Relaxed structures from a DFT study of the etch step (*Ge)2GeBr2 + Cl(g) → (*Ge)GeBr2Cl + *Ge• (Cl• breaking the Ge-Ge back bond; once the site has reacted with 1 Br2) on Ge(111), with one Br on each top Ge atom

They can include metastable forms and reference structures, such as a clean host or a free molecule. Learned potentials proposed many of the starting structures, and made any amorphous part.

A slab (Br11ClGe54H9), relaxed in r2SCAN+rVV10 with the first 27 atoms held:
75
Lattice="11.9997 0 0 -5.9999 10.3921 0 0 0 27.5" pbc="T T F"
H 0 0 6
H 4 0 6
H 8 0 6
H -2 3.464 6
H 2 3.464 6
H 6 3.464 6
H -4 6.928 6
H 0 6.928 6
H 4 6.928 6
Ge 0 0 7.541
Ge 4 0 7.541
Ge 8 0 7.541
Ge -2 3.464 7.541
Ge 2 3.464 7.541
Ge 6 3.464 7.541
Ge -4 6.928 7.541
Ge 0 6.928 7.541
Ge 4 6.928 7.541
Ge 0 2.309 8.358
Ge 4 2.309 8.358
Ge 8 2.309 8.358
Ge -2 5.773 8.358
Ge 2 5.773 8.358
Ge 6 5.773 8.358
Ge -4 9.237 8.358
Ge 0 9.237 8.358
Ge 4 9.237 8.358
Ge 0 2.31 10.797
Ge 3.998 2.321 10.799
Ge 8.006 2.317 10.795
Ge -2.003 5.765 10.795
Ge 2.018 5.757 10.79
Ge 5.984 5.783 10.787
Ge -4.01 9.233 10.799
Ge -0.007 9.242 10.8
Ge 4.023 9.231 10.791
Ge 10 1.149 11.616
Ge 2.006 1.152 11.621
Ge 6.002 1.161 11.614
Ge 0.005 4.622 11.616
Ge 7.987 4.627 11.618
Ge -2.004 8.078 11.614
Ge 2.022 8.071 11.606
Ge 4.009 4.626 11.678
Ge 5.999 8.072 11.677
Ge 2.005 1.152 14.065
Ge 5.985 1.176 14.058
Ge 10.042 1.153 14.068
Ge 0.023 4.584 14.067
Ge 8.007 4.615 14.068
Ge 4.009 4.945 14.121
Ge 5.722 7.912 14.12
Ge -2.025 8.085 14.058
Ge 2.042 8.059 14.051
Ge 2.09 3.52 14.828
Ge 5.943 3.544 14.824
Ge 0.024 6.893 14.85
Ge 7.902 6.938 14.823
Ge 5.997 10.287 14.828
Ge 2.043 10.389 14.85
Ge -1.993 3.46 14.86
Ge -1.995 10.39 14.856
Br 2.007 3.47 17.141
Br 5.993 3.478 17.136
Br 7.984 6.927 17.136
Br 3.943 6.959 17.082
Br 5.998 10.383 17.141
Br 7.997 0.016 17.156
Br -1.997 3.463 17.169
Br -0.016 6.923 17.156
Br -1.991 10.387 17.165
Ge 3.952 6.954 19.38
Cl 5.701 5.944 20.044
Br 2.125 5.863 20.184
Br 3.985 9.083 20.183

A slab (Br11ClGe54H9), relaxed in r2SCAN+rVV10 with the first 27 atoms held:
75
Lattice="11.9997 0 0 -5.9999 10.3921 0 0 0 30" pbc="T T F"
H 0 0 6
H 4 0 6
H 8 0 6
H -2 3.464 6
H 2 3.464 6
H 6 3.464 6
H -4 6.928 6
H 0 6.928 6
H 4 6.928 6
Ge 0 0 7.541
Ge 4 0 7.541
Ge 8 0 7.541
Ge -2 3.464 7.541
Ge 2 3.464 7.541
Ge 6 3.464 7.541
Ge -4 6.928 7.541
Ge 0 6.928 7.541
Ge 4 6.928 7.541
Ge 0 2.309 8.358
Ge 4 2.309 8.358
Ge 8 2.309 8.358
Ge -2 5.773 8.358
Ge 2 5.773 8.358
Ge 6 5.773 8.358
Ge -4 9.237 8.358
Ge 0 9.237 8.358
Ge 4 9.237 8.358
Ge 0.004 2.299 10.792
Ge 3.991 2.29 10.799
Ge 8.01 2.31 10.803
Ge -2.003 5.773 10.795
Ge 1.996 5.752 10.792
Ge 5.992 5.79 10.816
Ge -3.989 9.243 10.783
Ge -0.004 9.241 10.795
Ge 4.014 9.264 10.788
Ge 1.993 1.14 11.641
Ge 6.008 1.158 11.619
Ge 10.01 1.164 11.646
Ge -0.007 4.609 11.614
Ge 3.997 4.598 11.612
Ge 7.993 4.624 11.615
Ge -1.994 8.077 11.625
Ge 2.018 8.075 11.559
Ge 6.008 8.119 11.626
Ge 3.9 4.447 14.046
Ge 1.884 8.189 13.99
Ge 6.204 8.536 14.037
Ge 1.852 0.975 14.087
Ge 6 1.147 14.071
Ge 10.168 1.113 14.095
Ge -0.025 4.577 14.064
Ge 7.966 4.662 14.065
Ge -1.969 8.079 14.08
Ge 3.978 0.006 14.834
Ge 8.078 0.077 14.825
Ge 1.922 3.319 14.829
Ge 9.95 3.445 14.822
Ge 5.981 3.47 14.837
Ge 7.952 6.996 14.815
Br 4.057 7.067 14.81
Ge 0.021 6.874 14.869
Ge -0.028 0.08 15.527
Br 1.941 3.358 17.147
Br 9.99 3.422 17.142
Br 7.838 7.017 17.132
Br 2.126 10.278 17.133
Br 5.965 3.47 17.15
Br 0.105 6.903 17.173
Br -2.031 10.359 17.154
Br 3.916 6.36 18.662
Br 5.487 9.709 19.204
Ge 4.142 8.106 20.104
Br 2.094 8.974 20.597
Cl 5.033 7.398 21.901
